SrPtGeSi (space group Cmcm) was studied in r²SCAN, where its 3p orbital population per Si atom (occupied states) equals 2.9 and its normalized first moment of the occupied Si 3p projected density of states about EF equals -3.76 eV.